First-principles data

When L10 PtPd ((001) biaxial strain, ε = -1.5%) is calculated with vdW-DF-C09, the lowest optical phonon at the zone centre (negative if imaginary) is 136.6 cm⁻¹.

When Nb2VCN2 [I4mm] is calculated with SevenNet-l3i5 (machine-learned potential), the lowest optical phonon at the zone centre (negative if imaginary) is 101.8 cm⁻¹.